GeSi3O8 (C2), +2.4% biaxial strain in the (001) plane, other dimensions held by SCAN → electron effective mass 0.60 m_e
RuCoPtSi6 (Cmcm, No. 63) by PBE → theoretical band gap 0.00 eV
Pb2ZrSnO6 (Amm2), -1% biaxial strain in the (100) plane by PBEsol → theoretical smallest direct gap 2.461 eV
MnCo7 (P4/mmm, No. 123), biaxial ε∥ = +3%, (001) plane by PBEsol → lattice constant a 5.769 Å, lattice constant c 2.628 Å, density 8.876 g/cm³, mean distance to the nearest neighbour 2.422 Å, shortest distance from Co to its first shell of neighbours 2.418 Å, longest distance from Co to its first shell of neighbours 2.435 Å